| Crystal | Space group | System | Functional | Remark | Result |
|---|---|---|---|---|---|
| trigonal YBa₃Sb₂O₉ | P3̄m1 | - | r2SCAN | - | a-axis lattice constant 5.985 angstrom; c-axis length 7.308 angstrom |
| FeGa3 | P42/mnm | Pb substituting for Ga (2-fold site), 4.17% Pb | r²SCAN+rVV10 | doubtful | net spin magnetization integrated over the cell 1 Bohr magnetons; largest local spin magnetic moment μ_spin 0.639 Bohr magnetons |
| monoclinic ordered InP₀.₁₂₅As₀.₈₇₅ | Cm | Sn atom occupying an In lattice site (site 5 of 8), 1 out of 16 | r2SCAN | - | a-axis lattice constant 29.08 angstrom; unit cell dimension b 4.325 angstrom; c-axis length 7.475 angstrom; average distance from the dopant site to its 4 nearest neighbors 2.675 angstrom; volumetric strain based on volume per atom 0.940 % |
| trigonal CuNi₂Co₂ | P3̄m1 | - | PBEsol | - | mean atomic volume 10.5 Å³ per atom |